Calculated properties

| formula | space group | theory | result |
|---|---|---|---|
| Ca2LaYTe4 | P2/m | r²SCAN+rVV10 | Drude plasma energy ħΩ_p 3.66 eV; root-mean-square Fermi velocity 6.04 ×10⁵ m/s; resistivity–mean free path product (ρλ) 23.1 ×10⁻¹⁶ Ω m²; lowest free-carrier plasma energy 3.06 eV; maximum plasma frequency 3.98 eV; product of bulk resistivity and mean free path (ρ0λ) along the optimal axis 19.9 ×10⁻¹⁶ Ω m² |
| Ca2Pt3InGa4 | P-4m2 | r2SCAN | Drude plasma energy ħΩ_p 5.18 eV; root-mean-square Fermi velocity 6.78 ×10⁵ m/s; resistivity–mean free path product (ρλ) 12.6 ×10⁻¹⁶ Ω m²; lowest free-carrier plasma energy 3.33 eV; maximum plasma frequency 5.90 eV; product of bulk resistivity and mean free path (ρ0λ) along the optimal axis 9.78 ×10⁻¹⁶ Ω m² |
| β-Ta2H | - | r2SCAN | Drude plasma energy ħΩ_p 5.95 eV; root-mean-square Fermi velocity 6.04 ×10⁵ m/s; resistivity–mean free path product (ρλ) 9.11 ×10⁻¹⁶ Ω m²; lowest free-carrier plasma energy 5.77 eV; maximum plasma frequency 6.25 eV; product of bulk resistivity and mean free path (ρ0λ) along the optimal axis 7.93 ×10⁻¹⁶ Ω m² |
| Hf2Hg | I4/mmm | r2SCAN | Drude plasma energy ħΩ_p 4.05 eV; root-mean-square Fermi velocity 4.34 ×10⁵ m/s; resistivity–mean free path product (ρλ) 14.5 ×10⁻¹⁶ Ω m²; lowest free-carrier plasma energy 3.15 eV; maximum plasma frequency 4.44 eV; product of bulk resistivity and mean free path (ρ0λ) along the optimal axis 12.1 ×10⁻¹⁶ Ω m² |
| Au8GaGe2 | P2/m | r2SCAN | Drude plasma energy ħΩ_p 5.94 eV; root-mean-square Fermi velocity 8.97 ×10⁵ m/s; resistivity–mean free path product (ρλ) 13.2 ×10⁻¹⁶ Ω m²; lowest free-carrier plasma energy 5.65 eV; maximum plasma frequency 6.10 eV; product of bulk resistivity and mean free path (ρ0λ) along the optimal axis 12.5 ×10⁻¹⁶ Ω m² |
| Mg3Rh5B2 | P4/mbm | r2SCAN | Drude plasma energy ħΩ_p 4.86 eV; root-mean-square Fermi velocity 6.31 ×10⁵ m/s; resistivity–mean free path product (ρλ) 13.5 ×10⁻¹⁶ Ω m²; lowest free-carrier plasma energy 3.50 eV; maximum plasma frequency 6.81 eV; product of bulk resistivity and mean free path (ρ0λ) along the optimal axis 7.12 ×10⁻¹⁶ Ω m² |
| Nb2CrCo3 | R-3m | r2SCAN | Drude plasma energy ħΩ_p 1.80 eV; root-mean-square Fermi velocity 1.37 ×10⁵ m/s; resistivity–mean free path product (ρλ) 22.7 ×10⁻¹⁶ Ω m²; lowest free-carrier plasma energy 1.74 eV; maximum plasma frequency 1.84 eV; product of bulk resistivity and mean free path (ρ0λ) along the optimal axis 21.6 ×10⁻¹⁶ Ω m² |
| MnPdCu2 | P4/mmm | r2SCAN | Drude plasma energy ħΩ_p 5.49 eV; root-mean-square Fermi velocity 8.33 ×10⁵ m/s; resistivity–mean free path product (ρλ) 14.7 ×10⁻¹⁶ Ω m²; lowest free-carrier plasma energy 5.36 eV; maximum plasma frequency 5.56 eV; product of bulk resistivity and mean free path (ρ0λ) along the optimal axis 13.6 ×10⁻¹⁶ Ω m² |
| SrVOSe2 | C2/m | r2SCAN | Drude plasma energy ħΩ_p 1.74 eV; root-mean-square Fermi velocity 2.84 ×10⁵ m/s; resistivity–mean free path product (ρλ) 52.4 ×10⁻¹⁶ Ω m²; lowest free-carrier plasma energy 0.91 eV; maximum plasma frequency 2.27 eV; product of bulk resistivity and mean free path (ρ0λ) along the optimal axis 27.9 ×10⁻¹⁶ Ω m² |
| RhIr4 | R-3m | r2SCAN | Drude plasma energy ħΩ_p 9.71 eV; root-mean-square Fermi velocity 7.32 ×10⁵ m/s; resistivity–mean free path product (ρλ) 4.00 ×10⁻¹⁶ Ω m²; lowest free-carrier plasma energy 9.11 eV; maximum plasma frequency 10.00 eV; product of bulk resistivity and mean free path (ρ0λ) along the optimal axis 3.75 ×10⁻¹⁶ Ω m² |
| YZr2Pt9 | P4/mmm | r2SCAN | Drude plasma energy ħΩ_p 3.12 eV; root-mean-square Fermi velocity 4.48 ×10⁵ m/s; resistivity–mean free path product (ρλ) 25.6 ×10⁻¹⁶ Ω m²; lowest free-carrier plasma energy 2.71 eV; maximum plasma frequency 3.31 eV; product of bulk resistivity and mean free path (ρ0λ) along the optimal axis 24.0 ×10⁻¹⁶ Ω m² |
| Ba5Ga2Ge | I4/mcm | r2SCAN | Drude plasma energy ħΩ_p 1.76 eV; root-mean-square Fermi velocity 3.15 ×10⁵ m/s; resistivity–mean free path product (ρλ) 54.1 ×10⁻¹⁶ Ω m²; lowest free-carrier plasma energy 1.11 eV; maximum plasma frequency 2.01 eV; product of bulk resistivity and mean free path (ρ0λ) along the optimal axis 42.5 ×10⁻¹⁶ Ω m² |
| Y2Rh5CuB2 | P4/mbm | r2SCAN | Drude plasma energy ħΩ_p 4.00 eV; root-mean-square Fermi velocity 4.39 ×10⁵ m/s; resistivity–mean free path product (ρλ) 14.1 ×10⁻¹⁶ Ω m²; lowest free-carrier plasma energy 2.91 eV; maximum plasma frequency 5.56 eV; product of bulk resistivity and mean free path (ρ0λ) along the optimal axis 7.06 ×10⁻¹⁶ Ω m² |
| Ca3Zn4P2 | P-62m | r2SCAN | Drude plasma energy ħΩ_p 2.97 eV; root-mean-square Fermi velocity 6.61 ×10⁵ m/s; resistivity–mean free path product (ρλ) 38.3 ×10⁻¹⁶ Ω m²; lowest free-carrier plasma energy 1.86 eV; maximum plasma frequency 4.42 eV; product of bulk resistivity and mean free path (ρ0λ) along the optimal axis 17.9 ×10⁻¹⁶ Ω m² |
| Sr4BiAs2 | I-42d | r²SCAN+rVV10 | Drude plasma energy ħΩ_p 1.69 eV; root-mean-square Fermi velocity 1.97 ×10⁵ m/s; resistivity–mean free path product (ρλ) 38.8 ×10⁻¹⁶ Ω m²; lowest free-carrier plasma energy 1.65 eV; maximum plasma frequency 1.72 eV; product of bulk resistivity and mean free path (ρ0λ) along the optimal axis 38.1 ×10⁻¹⁶ Ω m² |
| La2FeIr3As4 | P-4m2 | r2SCAN | Drude plasma energy ħΩ_p 2.39 eV; root-mean-square Fermi velocity 3.09 ×10⁵ m/s; resistivity–mean free path product (ρλ) 29.0 ×10⁻¹⁶ Ω m²; lowest free-carrier plasma energy 1.90 eV; maximum plasma frequency 2.61 eV; product of bulk resistivity and mean free path (ρ0λ) along the optimal axis 25.9 ×10⁻¹⁶ Ω m² |
| BaCaZn10 | Pmmm | r2SCAN | Drude plasma energy ħΩ_p 4.93 eV; root-mean-square Fermi velocity 7.05 ×10⁵ m/s; resistivity–mean free path product (ρλ) 15.6 ×10⁻¹⁶ Ω m²; lowest free-carrier plasma energy 3.86 eV; maximum plasma frequency 6.10 eV; product of bulk resistivity and mean free path (ρ0λ) along the optimal axis 11.2 ×10⁻¹⁶ Ω m² |
| CoIrPd | Pmmn | r2SCAN | Drude plasma energy ħΩ_p 4.91 eV; root-mean-square Fermi velocity 3.77 ×10⁵ m/s; resistivity–mean free path product (ρλ) 8.65 ×10⁻¹⁶ Ω m²; lowest free-carrier plasma energy 4.16 eV; maximum plasma frequency 5.99 eV; product of bulk resistivity and mean free path (ρ0λ) along the optimal axis 5.67 ×10⁻¹⁶ Ω m² |
| Ta2ZnC | P63/mmc | r2SCAN | Drude plasma energy ħΩ_p 2.77 eV; root-mean-square Fermi velocity 4.15 ×10⁵ m/s; resistivity–mean free path product (ρλ) 29.7 ×10⁻¹⁶ Ω m²; lowest free-carrier plasma energy 2.68 eV; maximum plasma frequency 2.94 eV; product of bulk resistivity and mean free path (ρ0λ) along the optimal axis 28.6 ×10⁻¹⁶ Ω m² |
| ScBC | Immm | r2SCAN | Drude plasma energy ħΩ_p 3.78 eV; root-mean-square Fermi velocity 6.79 ×10⁵ m/s; resistivity–mean free path product (ρλ) 24.9 ×10⁻¹⁶ Ω m²; lowest free-carrier plasma energy 3.46 eV; maximum plasma frequency 4.22 eV; product of bulk resistivity and mean free path (ρ0λ) along the optimal axis 20.1 ×10⁻¹⁶ Ω m² |
| Ba2Pt4InGa3 | P-4m2 | r2SCAN | Drude plasma energy ħΩ_p 4.55 eV; root-mean-square Fermi velocity 6.03 ×10⁵ m/s; resistivity–mean free path product (ρλ) 14.9 ×10⁻¹⁶ Ω m²; lowest free-carrier plasma energy 3.01 eV; maximum plasma frequency 5.14 eV; product of bulk resistivity and mean free path (ρ0λ) along the optimal axis 11.5 ×10⁻¹⁶ Ω m² |
| Ca2YMg9 | R-3m | r2SCAN | Drude plasma energy ħΩ_p 4.16 eV; root-mean-square Fermi velocity 5.64 ×10⁵ m/s; resistivity–mean free path product (ρλ) 17.0 ×10⁻¹⁶ Ω m²; lowest free-carrier plasma energy 4.10 eV; maximum plasma frequency 4.28 eV; product of bulk resistivity and mean free path (ρ0λ) along the optimal axis 16.0 ×10⁻¹⁶ Ω m² |
| CuFe3Cr8S16 | P-4m2 | r2SCAN | Drude plasma energy ħΩ_p 0.60 eV; root-mean-square Fermi velocity 0.80 ×10⁵ m/s; resistivity–mean free path product (ρλ) 124 ×10⁻¹⁶ Ω m²; lowest free-carrier plasma energy 0.52 eV; maximum plasma frequency 0.74 eV; product of bulk resistivity and mean free path (ρ0λ) along the optimal axis 85.8 ×10⁻¹⁶ Ω m² |
| La4Ni3Ge12 | Pmm2 | r2SCAN | Drude plasma energy ħΩ_p 3.50 eV; root-mean-square Fermi velocity 5.80 ×10⁵ m/s; resistivity–mean free path product (ρλ) 25.5 ×10⁻¹⁶ Ω m²; lowest free-carrier plasma energy 1.16 eV; maximum plasma frequency 4.53 eV; product of bulk resistivity and mean free path (ρ0λ) along the optimal axis 15.0 ×10⁻¹⁶ Ω m² |
| La6Ge2Bi | Immm | r2SCAN | Drude plasma energy ħΩ_p 1.57 eV; root-mean-square Fermi velocity 2.04 ×10⁵ m/s; resistivity–mean free path product (ρλ) 44.0 ×10⁻¹⁶ Ω m²; lowest free-carrier plasma energy 1.49 eV; maximum plasma frequency 1.72 eV; product of bulk resistivity and mean free path (ρ0λ) along the optimal axis 38.0 ×10⁻¹⁶ Ω m² |
| PtBeSi | Pnma | r2SCAN | Drude plasma energy ħΩ_p 2.63 eV; root-mean-square Fermi velocity 4.61 ×10⁵ m/s; resistivity–mean free path product (ρλ) 35.0 ×10⁻¹⁶ Ω m²; lowest free-carrier plasma energy 2.06 eV; maximum plasma frequency 3.34 eV; product of bulk resistivity and mean free path (ρ0λ) along the optimal axis 22.6 ×10⁻¹⁶ Ω m² |
| Ag7AuF12 | Immm | r2SCAN | Drude plasma energy ħΩ_p 1.20 eV; root-mean-square Fermi velocity 2.11 ×10⁵ m/s; resistivity–mean free path product (ρλ) 76.4 ×10⁻¹⁶ Ω m²; lowest free-carrier plasma energy 0.66 eV; maximum plasma frequency 1.73 eV; product of bulk resistivity and mean free path (ρ0λ) along the optimal axis 39.3 ×10⁻¹⁶ Ω m² |
| LaYAl2 | Fm-3m | r2SCAN | Drude plasma energy ħΩ_p 3.67 eV; root-mean-square Fermi velocity 6.45 ×10⁵ m/s; resistivity–mean free path product (ρλ) 25.2 ×10⁻¹⁶ Ω m² |
| NiIrCl6 | P-31c | r²SCAN+U+rVV10 | Drude plasma energy ħΩ_p 1.01 eV; root-mean-square Fermi velocity 1.12 ×10⁵ m/s; resistivity–mean free path product (ρλ) 59.1 ×10⁻¹⁶ Ω m²; lowest free-carrier plasma energy 0.99 eV; maximum plasma frequency 1.04 eV; product of bulk resistivity and mean free path (ρ0λ) along the optimal axis 54.4 ×10⁻¹⁶ Ω m² |
| Sm2InGe2 | P4/mbm | r2SCAN | Drude plasma energy ħΩ_p 3.48 eV; root-mean-square Fermi velocity 5.23 ×10⁵ m/s; resistivity–mean free path product (ρλ) 21.8 ×10⁻¹⁶ Ω m²; lowest free-carrier plasma energy 3.15 eV; maximum plasma frequency 4.07 eV; product of bulk resistivity and mean free path (ρ0λ) along the optimal axis 15.7 ×10⁻¹⁶ Ω m² |
| Sc3Au4In | P4/mmm | r2SCAN | Drude plasma energy ħΩ_p 4.82 eV; root-mean-square Fermi velocity 5.96 ×10⁵ m/s; resistivity–mean free path product (ρλ) 13.1 ×10⁻¹⁶ Ω m²; lowest free-carrier plasma energy 4.75 eV; maximum plasma frequency 4.86 eV; product of bulk resistivity and mean free path (ρ0λ) along the optimal axis 13.1 ×10⁻¹⁶ Ω m² |
| TiFe3C | Pm-3m | r2SCAN | Drude plasma energy ħΩ_p 2.98 eV; root-mean-square Fermi velocity 2.90 ×10⁵ m/s; resistivity–mean free path product (ρλ) 17.5 ×10⁻¹⁶ Ω m²; transport spin polarisation -8 % |